Computed values

## zinc blende aluminum phosphide, Ru_Al
r²SCAN results
remark: this charge state isn't settled
Bader charge of the Ru atom in charge state -1: 0.17 e

## aqueous Al-O scission with NH3 as the etching species (Al(OH)2(H2O)-OAl(OH)2(H2O) cluster for Al2O3), 3 added explicit waters, c(etchant) = 1 mol/L, via initial addition of the new group to the metal
LC-ωPBE-D3(BJ)/SMD//B3LYP-D4 results
remark: this method missed its lab check; the metal has fewer neighbors than in many solids, so may react far more easily than its film; the metal may hold too few waters; ωB97M-V's barriers on metals are below measured ones; forms with a further bridge, which can be much lower, were left out
ΔG‡ at 25 °C (maximum rise in G from the reactants or any prior minimum): 51.6 kJ mol⁻¹
lg(k/s⁻¹) per bond from Eyring theory at 25 °C and c(etchant) = 1 mol/L: 3.8